formula & symmetry & case & method & remark & result \\
\hline
amorphous In-Zn oxide (In:Zn = 1:1) & - & Zn atom (bonded to 5 O; 2.56 Å from the defect) at interstitial H (charge +1; as a hydroxyl; nearest metals Zn at 2.3 Å, Zn at 2.3 Å, Zn at 2.6 Å, In at 2.6 Å and In at 2.8 Å) & r²SCAN & not checked against measurements; a learned potential made the glass; without the cell's charged background, about 0.2 eV higher per unit of positive charge; with the core hole its sign may differ & initial-state Zn 1s binding energy relative to the average for zinc in the defect-free film -0.12 eV; initial-state chemical shift of the Zn 1s XPS binding energy from the same atom's defect-free value -0.03 eV \\
zirconium mononitride & Fm-3m & Br interstitial defect (Br_i), kick-out configuration with Br on the N site, in equilibrium with 1 bar Br2, provided no compound precipitates & r²SCAN & not checked against measurements; the small cell strains the interstitial, raising its energy & log10 of the equilibrium concentration of dissolved Br in atoms per host atom at 100 °C -125.0; log10 of the equilibrium concentration of dissolved Br in atoms per host atom at 400 °C -71.3; log10 of the equilibrium concentration of dissolved Br in atoms per host atom at 800 °C -46.4 \\
amorphous Ru48Al12N40 & - & melt-quenched, atoms at rest & LDA + Kubo-Greenwood on PBEsol geometries & the same calculation in r2SCAN missed its lab check on glasses; some light atoms bonded to each other; not fully relaxed; a learned potential made the glass & zero-temperature resistivity 221 micro-ohm cm \\
α-quartz germania & - & Si–Y complex (Si_Ge–Y_Ge), charge -1, C1 symmetry, local vibrational mode: the 5th highest of 7, in a phonon gap & r²SCAN & its lab check passed, but had no case like this; the structure may be metastable in r2SCAN & harmonic wavenumber 410 cm^-1; ω_harm (defect ²⁸Si → ³⁰Si) 408 cm^-1 \\